DFT results

Fe4Ga (space group I4/m, No. 87) by r2SCAN meta-GGA → Im ε_inter at ħω = 3 eV 13, Im ε_inter at ħω = 5 eV 6.3
NbMn3Rh4 (space group P4/mmm, No. 123) by r2SCAN meta-GGA → average atomic basin volume of niobium from Bader analysis 12.4 Å^3, average atomic basin volume of manganese from Bader analysis 10.8 Å^3, average atomic basin volume of rhodium from Bader analysis 18.0 Å^3
Eu2BiNbO6 (space group C2/m, No. 12) by r2SCAN meta-GGA → formation energy per atom -2.7 eV/atom
Cs2Au2Se3 (space group C2/c, No. 15) by r²SCAN+rVV10 → C44 5.0 GPa, C55 6.6 GPa, C66 7.2 GPa, C15 -0.7 GPa, C25 6.3 GPa, C35 3.1 GPa
ordered Cs1.5Rb0.5MoS4 (space group P-3m1, No. 164) by r²SCAN+rVV10 shifted to the HSE06 gap → no(589 nm) 2.43, real part of the refractive index for E ∥ c at 589 nm 2.47
ScCoPtGa (space group F-43m, No. 216) by r2SCAN meta-GGA → elastic shear modulus 63.4 GPa, Young's modulus E 167 GPa, Poisson's ratio (μ) 0.32, mass density 10.3 g/cm^3, bulk modulus of elasticity 150 GPa, AU 0.67
CaRh4As2 (space group P42/mnm, No. 136) by r2SCAN meta-GGA → V/N 16 Å^3/atom
Y2Au2Sn (space group P42/mnm, No. 136) by r2SCAN meta-GGA → elastic shear modulus 36.4 GPa, Young's modulus E 95.7 GPa, Poisson's ratio (μ) 0.31, mass density 9.82 g/cm^3, bulk modulus of elasticity 85.0 GPa, AU 0.41
Pd7ZnSb2Te2 (space group I4/mmm, No. 139) by r2SCAN meta-GGA → computed band gap with SOC 0.00 eV
RbAtBr2 (space group R-3m, No. 166) by r²SCAN+rVV10 → principal EFG component Vzz at the Br site 39.6 ×10²¹ V/m², quadrupole asymmetry parameter for bromine 0.00, magnitude of the Br quadrupole coupling constant 296 MHz, maximum bromine nuclear quadrupole resonance (NQR) frequency 148 MHz
RuBr3 (space group Pmmn, No. 59) by HSE06 hybrid DFT → computed smallest valence-to-conduction band separation at the same k-point 1.33 eV, computed band gap with SOC 1.11 eV, computed minimum direct band gap with spin-orbit coupling 1.31 eV
HoRh6Ge4 (space group P-6m2, No. 187) by r2SCAN meta-GGA → worst-axis resistivity scaling figure of merit ρ0 × λ 24.7 ×10⁻¹⁶ Ω m²
Ba2NbSbO6 (space group Pmmn, No. 59) by r2SCAN meta-GGA → hole mass parallel to the c-axis 0.56 m₀, mh* (∥ a) 0.70 m₀, effective hole mass parallel to b 1.6 m₀
NaAg3ZrTe4 (space group P-43m, No. 215) by r²SCAN+rVV10 → band gap pressure coefficient -13.1 meV/GPa, computed change in band gap per unit volumetric strain 0.42 eV, computed slope of the minimum direct gap vs. ln(V/V0) 0.18 eV, bulk modulus of elasticity 32.1 GPa
DyCoGe (space group Pnma) by r2SCAN meta-GGA → Bader partial charge averaged over Dy sites 1.48 e, Bader partial charge averaged over Co sites -0.47 e, Bader partial charge averaged over Ge sites -1.02 e
LiCeHf2N4 (space group Cmcm, No. 63) by r2SCAN meta-GGA → magnetic moment 0.1 Bohr magnetons per atom
Ca2NiTaO6 (space group P21/m, No. 11) by HSE06 hybrid DFT → computed E_gap 0.3 eV
PdSiS3 (space group C2/m, No. 12) by HSE06 hybrid DFT → computed E_gap 2.3 eV
Li2NiMnTi2O8 (space group C2/m, No. 12) by r²SCAN+U shifted to the HSE06 gap → refractive index at 589 nm for light polarized nearly perpendicular to the ab plane 2.17, index of refraction for b-polarized light (589 nm) 2.30, n(589 nm) at 6° from the a axis 2.33
Cs2Y2Bi2S (space group I4/mmm, No. 139) by r²SCAN+rVV10 → Im ε_inter at ħω = 3 eV 7.4, Im ε_inter at ħω = 5 eV 5.3
Bi2Si2O7 (space group C2/m) by r²SCAN shifted to the HSE06 gap → direct absorption onset at α = 1 μm⁻¹ 4.82 eV, computed onset–gap separation (E_onset − E_gap) 1.34 eV, direct absorption onset at α = 10 μm⁻¹ 5.13 eV, direct absorption coefficient at 589 nm 0.00 per μm, photovoltaic efficiency limit of a 0.5 μm film from direct optical transitions 0.1 %
Ba2Ag4SnBi3 (space group P-4m2, No. 115) by r²SCAN+rVV10 → average interband ε₂ between 800 and 2500 nm 18
Nd2Ni2Cd (space group P4/mbm, No. 127) by r2SCAN meta-GGA → CIE 1976 lightness 82, CIELAB a* (+ red, − green) -1, CIE b* 2, C* (CIELAB color) 2
Al5Si (space group Cmmm, No. 65) by r2SCAN meta-GGA → Bader partial charge averaged over Al sites 0.33 e, Bader partial charge averaged over Si sites -1.66 e